Task: estimate the PET-OMAD-S (machine-learned potential) result for magnesium zinc oxide (MgZnO2) (R-3m) (-2% uniaxial deformation along [1-100]).
Answer: strain-induced change in total energy 3.082 meV/atom and uniaxial stress (tension positive) -5.254 GPa

Task: estimate the PBEsol result for BeO (P42/mnm) (+1% biaxial strain in the (001) plane).
Answer: strain-induced change in total energy 1.655 meV/atom and average in-plane stress (tensile positive) 4.033 GPa

Q: What does SevenNet-l3i5 (machine-learned potential) give for bismuth telluride (Bi2Te) (P-3m1) (+1.5% biaxial strain parallel to (0001), zero out-of-plane strain)?
A: The strain-induced change in total energy is 4.073 meV/atom and the average in-plane stress (tensile positive) is 1.178 GPa.

Q: What does PET-OMat-S (machine-learned potential) give for sodium hydride (NaH) (Fm-3m) (-2.4% uniaxial deformation along [001])?
A: The strain-induced change in total energy is 1.058 meV/atom and the uniaxial stress (tension positive) is -1.046 GPa.